Computed values

Calculations on the (100) face of Ti5Si (No. 65) (3.9 Å thick layer) with HISS yield a calculated energy band gap of 0.0 eV.
With HSE06, we obtain for a substitutional S impurity at the O site in La4Cu2O (No. 139) (1 out of 5) a density of states N(E) averaged over approximately EF ± 0.4 eV of 0.704 states/eV per atom.
Calculations on the (001) face of copper tungstate (No. 14) (5.3 Å thick layer) with HSE06 (remark: not the ground state) yield a specific surface energy of 0.2 J/m2.
With PBEsol, we obtain for the (110) face of NiCu2Zn3 (No. 123) (7.5 Å thick layer) a specific surface energy of 1.6 J/m2.
With LDA, we obtain for Cu4Zn3Al2 (No. 164) (remark: doubtful: it includes the strain energy of another functional's geometry) a formation energy from the elements of -0.1 eV atom⁻¹.
Calculations on the (110) face of Hf2CrRh (No. 123) (6.8 Å thick layer) with PBEsol yield a calculated energy band gap of 0.0 eV.
Calculations on a (10-10)-cut slab of Nb2Co3Sn (slab thickness of about 9 Å, surface indexed in the ordered cell) with BEEF-vdW yield a density of states N(E) averaged over approximately EF ± 0.2 eV of 1.299 states/eV per atom.
With BLYP, we obtain for SnGe6Se5Te2 (No. 44) (remark: doubtful: it includes the strain energy of another functional's geometry) a formation energy from the elements of -0.2 eV atom⁻¹.
With HSE06, we obtain for a substitutional Ni impurity at the Cu site in ScCu4In (No. 216) (1 out of 16) a ΔE_sub of 0.1 eV.
Calculations on Na2HOBr (No. 11) with HLE16 yield an effective mass of electrons of 0.50 m₀.
With WC, we obtain for ordered Cd0.5Zn0.5O (No. 156) (remark: doubtful: it includes the strain energy of another functional's geometry) a formation energy from the elements of -1.2 eV atom⁻¹.
Calculations on the (010) face of ordered Cd0.6Hg0.4S0.8Te0.2 (No. 44) (8.5 Å thick layer) with HSE06 yield a specific surface energy of 0.2 J/m2.
Calculations on a neutral Ni monovacancy in SrMg11Ni (No. 12) (periodic cell with 52 atoms) with r2SCAN+rVV10 yield a density of states N(E) averaged over approximately EF ± 0.4 eV of 0.509 states/eV per atom.
Calculations on Sn3Se4 (No. 12) with r2SCAN+rVV10 yield a formation energy from the elements of -0.4 eV atom⁻¹.
With r²SCAN, we obtain for the (110) surface of AlVO4 (Cmcm) (13.6 Å film) an electron affinity (EA) of 6.5 eV.
With r2SCAN-L, we obtain for the (101) surface of ScTa2Ga4 (I4/mmm) (12.6 Å film) a vacuum work function of 4.5 eV.